ilmenite-type lithium niobate / HSE06@PBE / computed min. direct gap 5.868 eV; vs lab value: LiNbO3 (R3c): smallest direct gap = 3.9 eV (single crystal, 298 K, direct transition)
Ga5PAs4 (11-20) surface (No. 160), 4.0 Å film / PET-OMAD-S+D3(BJ) (machine-learned potential) / surface energy σ 0.8 J/m^2
VPtNi (0 1 0) surface (No. 44), 5.5 Å film / PBE / mean nearest-neighbour distance 2.518 Å / vertical distance between the film's topmost and bottommost nuclei 3.695 Å / separation of the closest pair of atoms 2.494 Å
SnSiGe2 (No. 156), neutral Ge_Sn (next to 4 Ge), 32-atom cell, from the pure elements / SevenNet-l3i5 (machine-learned potential) / E_form -0.1 eV
rock-salt hafnium nitride / AM05 / average DOS within approximately ±0.2 eV of the Fermi level 0.300 states/eV per atom / average Fermi velocity 11.00 10⁵ m/s
CdHgZn3S5 (R3m) / PBE / m_e* 0.14 m0
HfTiO4 (P21/m), (010) surface, 5.5 Å film / PBE (remark: doubtful: the cell's symmetry or starting geometry may have kept it from a lower structure) / computed min. direct gap 3.627 eV
IrCoGeSi (1 0 0) surface (No. 4), 9.2 Å film / r²SCAN+rVV10 / WF 4.7 eV
YTi2Ga4 (No. 139), Al_Ga, 1 in 16 / r²SCAN / substitution energy 0.2 eV
Hf4TiSe10 (No. 12), free-standing 2D crystal, 1 layer / LDA / electron affinity (EA) 5.5 eV
GaAlP2 (No. 156), Mg_Al (site 2 of 3), 1 in 9 / PBEsol (remark: doubtful) / substitution energy 1.2 eV
AlTaO4 (aluminum tantalate) (No. 109), (1 1 0) slab, 4.6 Å film / LAK / electron affinity (EA) 4.0 eV